{"formula": "rhombohedral Na₂AgTlF₆", "sg": "No. 146", "case": "-3% biaxial strain in the (11-20) plane", "xc": "DFT (PBEsol)", "atomic volume [Å3/atom]": 14.7}
{"formula": "trigonal Ti₃Mn₅Co₃Zn", "sg": "No. 156", "xc": "SevenNet-l3i5 (machine-learned potential)", "remark": "without LO-TO splitting", "highest optical phonon frequency at Γ [cm-1]": 366}
{"formula": "monoclinic Sr₅N₂Se₂", "sg": "No. 12", "xc": "HSE06 hybrid DFT", "calculated Eg [eV]": 1.54}
{"formula": "orthorhombic MgVO₃", "sg": "No. 63", "case": "-3% biaxial strain in the (010) plane", "xc": "HSE06 hybrid DFT", "calculated Eg [eV]": 3.94}